First-principles data

clean Ru(0001) surface, F atom (bonded to Mo) of intact adsorbed MoF6, adsorbed at an areal density of 0.99/nm² by PBEsol ΔSCF on r²SCAN+rVV10 geometries (remark: not checked against measurements; at best metastable, as a reacted form is lower) => F 1s CLS vs. Mo-bonded F in gas-phase MoF₆ (WF of the adsorbate-free surface added) -4.94 eV
bare RuAl(110), F atom (bonded to Si) of intact adsorbed SiF4, coverage 1.00 per nm² by PBEsol ΔSCF on r²SCAN+rVV10 geometries (remark: not checked against measurements; partly dissociated, with a bond stretched by over 18%; at best metastable, as a reacted form is lower) => F 1s CLS vs. Si-bonded F in gas-phase SiF₄ (WF of the adsorbate-free surface added) -4.20 eV
hydroxylated α-Al₂O₃(0001) slab carrying 15.3 bridging OH groups per square nanometer of surface, F atom (bonded to Ti; accepting 2 H bonds from O; one of 2 alike) of intact adsorbed TiF4, adsorbed at an areal density of 0.73/nm² by HSE06 ΔSCF on r²SCAN+rVV10 geometries (remark: not checked against measurements) => F 1s binding energy minus that of F bonded to Ti in gaseous TiF₄ -3.77 eV
(101)-oriented α-cristobalite SiO₂ with surface concentrations of 2.4 × 10¹⁴ OSi(CH3)3/cm² and 2.4 × 10¹⁴ OH/cm², F atom (bonded to Si of the surface) of reacted F2 (split into F (on Si) and CH3F (with CH3 from the slab, with no bond to the surface)), adsorbed at an areal density of 0.61/nm² by PBEsol ΔSCF on r²SCAN+rVV10 geometries (remark: not checked against measurements; one of several forms of this termination; other products may be lower) => ΔBE(F 1s) vs. F bonded to F in F₂(g) -5.65 eV
CoSi₂(111) without adsorbates, its outer trilayer consisting of one Co plane between two Si planes, F atom (bonded to Si of the surface; one of 3 alike) of reacted ClF3 (split into Cl (on Si) and 3 × F (on Si)), adsorbed at an areal density of 0.91/nm² by RPBE ΔSCF on r²SCAN+rVV10 geometries (remark: not checked against measurements; other products may be lower) => shift in fluorine 1s binding energy, referred to the vacuum level by adding the adsorbate-free surface's work function, from the average for nonequivalent Cl-bonded F atoms in ClF₃ vapor -2.93 eV
Si(100)-(2×1):H,OH with one of each on every dimer and all OH along the same edge of the row, F atom (in F4S, which has no bond to the surface; bonded to S; one of 2 alike) of reacted SF6 (split into F4S (with no bond to the surface) and 2 × F (on Si)), adsorbed at an areal density of 0.85/nm² by HSE06 ΔSCF on r²SCAN+rVV10 geometries (remark: not checked against measurements; other products may be lower; less sure, as electrons probably drifted into a level that the hole pulls down) => F 1s binding energy minus that of F bonded to S in gaseous SF₆ -2.14 eV
clean (1̄11)-oriented monoclinic HfO₂ surface, F atom (bonded to Hf of the surface) of reacted XeF2 (split into Xe (on Hf) and 2 × F (on Hf)), adsorbed at an areal density of 0.76/nm² by HSE06 ΔSCF on r²SCAN+rVV10 geometries (remark: not checked against measurements; other products may be lower) => F 1s binding energy minus that of F bonded to Xe in gaseous XeF₂ -2.40 eV
bare Ir(111), F atom (bonded to Ir of the surface) of reacted SF4 (split into F3S (on Ir) and F (on Ir)), coverage 0.98 per nm² by r²SCAN ΔSCF on r²SCAN+rVV10 geometries (remark: not checked against measurements; other products may be lower) => shift in fluorine 1s binding energy, referred to the vacuum level by adding the adsorbate-free surface's work function, from the average for nonequivalent S-bonded F atoms in SF₄ vapor -6.69 eV, initial-state part of the F 1s shift (relative to F bonded to S in gaseous SF4, the mean over its unlike such atoms, after adding the adsorbate-free surface's work function) -2.67 eV, final-state (screening) part of the F 1s shift (relative to F bonded to S in gaseous SF4, the mean over its unlike such atoms, after adding the adsorbate-free surface's work function) -4.02 eV
InGaZnO₄ (indium gallium zinc oxide) (P2/m, No. 10), Sn–F defect pair (Sn_Ga–Fᵢ), Ga and Zn ordered in rows, charge 0, atom: F with 1 Sn at 2.03 Å, 2 Zn at 2.04 Å and 6 O at 2.38 to 2.45 Å, part of the defect by HSE06 ΔSCF on r²SCAN geometries (remark: such values missed their lab check, which had only other elements) => F 1s BE shift referenced to the fluorine-on-oxygen defect with charge +1 -1.48 eV
a-Si₃N₄ with 4.3 NH₂/nm² and 4.3 NH/nm², F atom (bonded to Si of the surface) of reacted MoF6 (split into F5Mo (on N) and F (on Si)), adsorbed at an areal density of 0.86/nm² by HSE06 ΔSCF on r²SCAN+rVV10 geometries (remark: not checked against measurements; one small patch, and a learned potential made the glass; the surface is metastable, as it has a lower form; other products may be lower) => F 1s binding energy minus that of F bonded to Mo in gaseous MoF₆ -3.02 eV